| formula | symmetry | case | theory | remark | result |
|---|---|---|---|---|---|
| dissociation of adsorbed MoOI$_3$ into MoI$_3$* and O* on Si-terminated Mo$_5$Si$_3$(110) | - | - | rev-vdW-DF2 | - | d$_{TS}$(Mo-O), breaking bond 2.31 Å; magnitude of the imaginary frequency at the transition state in the rigid-slab approximation 135 cm-1; Q$_{ads}$^TS (Bader, net) -1.62 e; zero-point energy correction to the forward activation energy -0.02 eV |
| [Rh(H$_2$O)$_6$]^3+ + C$_3$H$_4$N$_2$ <=> [Rh(C$_3$H$_4$N$_2$)(H$_2$O)$_5$]^3+ + H$_2$O (aqueous) | - | ligand, in any protonation state: pyrazole | LC-ωPBE-D3(BJ)/SMD//B3LYP-D4 with no outer waters | the same calculation in ωB97M-V/SMD missed its lab check; the method's mean absolute error on like measurements is 10.4 log units | log stability constant (log₁₀ K) at 25 °C 10.9 |
| Pd2Si | P-62m | Hf migration by the vacancy mechanism, on Pd's site, paired with a vacancy of Pd | r²SCAN | this method missed its lab check; the whole cell distorts, so it may depend on the cell's size | activation energy for diffusion with a frozen-in vacancy concentration 1.22 eV |
| Ti$_3$AlC(001)–amorphous HfO$_2$–Ti$_3$AlC(001) junction | - | Hf atom (bonded to 6 O at 2.03 to 2.29 Å and 1 Al at 3.33 Å; 4.0 Å from the defect's centre; 2.8 Å into the amorphous HfO2 from the electrode's outer plane) at C on O's site (0.4 Å outside the electrode's outer plane) in a stack | LAK ΔSCF on r2SCAN geometries | atoms' shifts narrowly missed their lab check; one small model of the interface; includes a wider rearrangement of the stack; atoms move off their sites; the stack's own moments are left out; a final state screened by an electron from the metal, up to 1 eV under the poorly screened one; the oxide's binding energies are probably too high | Hf 4f binding-energy shift from gaseous HfF$_4$ (Fermi-level reference for the solid, vacuum-level reference for the gas) -8.58 eV |